Simulation summary

Crystal  Case  Theory  Remark  C_Q(¹⁷O) [MHz]
amorphous InGaZnO4  O atom (bonded to 2 Ga and 2 Zn; 2.83 Å from the defect) at an O vacancy (charge 0; the missing O was bonded to 1 In and 2 Ga; nearest metals Ga at 1.6 Å, Ga at 1.8 Å, In at 2.3 Å, Zn at 2.9 Å and Zn at 3.0 Å)  LAK on r2SCAN geometries  such values missed their lab check; a learned potential made the glass  -3.17